Computed values

1. V6CoSi (Pm-3): r²SCAN ε2^inter(0.5 eV) 91, ε2^inter(0.75 eV) 60, ε2^inter(1 eV) 64, ε2^inter(1.25 eV) 73, ε2^inter(1.5 eV) 54, ε2^inter(2 eV) 33